Simulation summary

Crystal	Space group	System	Method	Remark	Substitution energy [eV]
KLa₂TaO₆	R3	barium at the potassium position, 1-in-4 replacement	r2SCAN+D3(BJ)	-	-0.63
ZrTiTe₄	P2/m	cobalt at the titanium position, 1-in-4 replacement	rVV10	-	2.31
NbNiTe₅	P2₁/m	zinc at the nickel position, 1-in-4 replacement	r2SCAN+rVV10	-	0.64
Cu₄Zn₃	I4/mmm	gallium at the zinc position (next to 6 Cu and 8 Zn), 1-in-15 replacement	GGA-PBEsol	-	0.03
Sr4SbP2	I-42d	As substituting for Sb, 1 in 4	optB88-vdW	doubtful: it includes the strain energy of another functional's geometry	-0.36
Hf₂Co₃NiSi₄	P4̄m2	molybdenum at the hafnium position, 1-in-8 replacement	r²SCAN	doubtful: it includes the strain energy of another functional's geometry	2.47
Fe₁₃Ge₃	Pm3̄m	osmium at the iron position (site 2 of 4), 1-in-26 replacement	AM05	doubtful: it includes the strain energy of another functional's geometry	0.64
15R-SiC	R3m	V substituting for Si (site 5 of 5), 1 in 35	DFT-LDA	doubtful: it includes the strain energy of another functional's geometry	2.67
N₅S₅Cl	C2/c	carbon at the nitrogen position (site 1 of 3), 1-in-20 replacement	DFT-LDA	doubtful: it includes the strain energy of another functional's geometry	3.09
Fr₂PtH₂	I4/mmm	rhodium at the platinum position, 1-in-5 replacement	HSE	doubtful: it includes the strain energy of another functional's geometry	1.65
Y₂Pd₉Te	P4/mmm	bismuth at the yttrium position, 1-in-4 replacement	r2SCAN+SOC	doubtful: it includes the strain energy of another functional's geometry	2.90
Ga₄Al₃AsSb₆	Cm	indium at the gallium position (site 3 of 4), 1-in-12 replacement	GGA-PBEsol	-	0.20
h-yttrium indium oxide	-	tungsten at the indium position, 1-in-6 replacement	r²SCAN	-	1.10
NbIr	P4/mmm	molybdenum at the iridium position, 1-in-16 replacement	r²SCAN	doubtful	1.88
hexagonal gallium(II) telluride	-	platinum at the tellurium position, 1-in-16 replacement	HSE06+D3(BJ)	doubtful: it includes the strain energy of another functional's geometry	1.54
vacancy-ordered double perovskite rubidium hexachloroplatinate(IV)	Fm3̄m	cesium at the rubidium position, 1-in-8 replacement	GGA-PBEsol	-	-0.15
La₁₃Zn₂	P1̄	cadmium at the zinc position, 1-in-4 replacement	SG4	doubtful: it includes the strain energy of another functional's geometry	0.03
CsRbMgSn	Amm2	arsenic at the tin position (site 1 of 2), 1-in-8 replacement	TM	doubtful: it includes the strain energy of another functional's geometry	-0.74
La₂Fe₂In	P4/mbm	silver at the indium position, 1-in-6 replacement	PET-OMat-S (machine-learned potential)	-	0.63
MgPd₃In₃	R3̄m	lead at the indium position, 1-in-12 replacement	TM	doubtful: it includes the strain energy of another functional's geometry	0.81
CsCdZn₃As₃	Pmm2	mercury at the zinc position (site 2 of 3), 1-in-12 replacement	r²SCAN	-	0.83
ScBiRu₂O₆	R3	aluminum at the scandium position, 1-in-4 replacement	BEEF-vdW	doubtful: it includes the strain energy of another functional's geometry	2.08
palmierite-type strontium orthovanadate	-	hafnium at the vanadium position, 1-in-4 replacement	HSE	doubtful: it includes the strain energy of another functional's geometry	2.96
Ba2Pt5Ga4	Fmmm	Si substituting for Ga, 1 in 12	r2SCAN+SOC	doubtful: it includes the strain energy of another functional's geometry	-0.05